Computed values

A slab model of the (101) surface of Ba4CaZn (thickness: approx. 8 Å, indexing: ordered cell, substitution: Sr for outermost Ba) was studied in HSE06, where its calculated band gap equals 0.00 eV.
Pb2CdSnTe4 [P2/m] was studied in LDA, where its formation energy equals -0.30 eV per atom.
Within vdW-DF-cx, AuHf [P4/nmm] is found to have a density of states within about 0.4 eV of the Fermi level of 0.495 states/eV per atom.
The (010) face of alpha-copper(II) pyrovanadate (thickness t = 15.2 Å) was studied in MACE-MPA-0 (machine-learned potential) (remark: not the ground state), where its surface energy equals 0.22 J/m².
Within GGA-PBEsol, MgHfZnCd [Pmmm] is found to have a volume of 18.7 Å³ per atom.
Within HSE06, a neutral Sb monovacancy (V(Sb)) in Sc10Sn3Sb3 [P-62m] (calculated in a cell of 32 atoms) is found to have a density of states within about 0.4 eV of the Fermi level of 0.647 states/eV per atom.
Within r²SCAN, Pb5SnS3Se3 [Pmm2] is found to have a lattice constant a of 4.269 Å, a lattice constant b of 6.074 Å and a lattice constant c of 12.91 Å.
A sheet of TiMo4S8Se2 was studied in MS-PBEl (remark: doubtful), where its electron affinity equals 5.60 eV.
A neutral Pd vacancy in BaPdGe2 [R-3m] (52-atom cell) was studied in GGA-PBEsol, where its density of states within about 0.4 eV of the Fermi level equals 0.349 states/eV per atom.
Within r²SCAN, a neutral Ca vacancy (11-fold site) in Ca4Ga2Al [R-3m] (28-atom cell, from the pure elements) is found to have a formation energy of 1.31 eV.
Within GGA-PBEsol, Mg4Sc4CoNi [Cmmm] is found to have a mean distance from Ni to its 8 nearest neighbours of 2.680 Å.
Nb at the Ti position (Nb(Ti)) in Zr2TiSiO8 [Cmm2] (sublattice concentration 1/4) was studied in HSE06, where its calculated widest gap near the Fermi level equals 1.963 eV, its calculated gap between filled and empty levels equals 1.715 eV, its net spin moment of the cell equals 1 μB and its largest spin moment on one atom equals 0.461 μB.